First-principles data

At the r²SCAN level, ThBe2Ge2 (space group P4/nmm) shows a net magnetic moment μ of 0.00 μ_B/atom.
According to HSE06, orthorhombic K2AuP (space group No. 63) has a theoretical minimum direct band gap of 1.49 eV and a theoretical band gap with SOC of 1.40 eV.
At the r²SCAN level, rhombohedral ordered Ta1.5Nb0.5O3 (space group No. 148) shows a theoretical minimum direct band gap of 0.30 eV.
At the PBE level, cubic VFe3 (space group No. 225) shows a mean atomic volume of 11.7 A^3/atom.
At the r²SCAN level, monoclinic Cs3Ta2Te6 (space group No. 8) shows a mean atomic volume of 43.8 A^3/atom.
At the r²SCAN level, cubic Li2MgPb (space group No. 216) shows a crystallographic density D_x of 5.05 g cm⁻³ and an electronic density of states at the Fermi level N(E_F) of 0.079 per eV per atom.
According to r2SCAN+rVV10, trigonal K3GdF6 (space group No. 164) has an E_form of -3.56 eV atom⁻¹.
At the r²SCAN level, Si3B4O12 (space group R3) shows a crystallographic density D_x of 1.06 g cm⁻³, a formation energy ΔE_cp relative to the most competing phases of 72 meV per atom and a cohesive energy per atom of 6.53 eV atom⁻¹.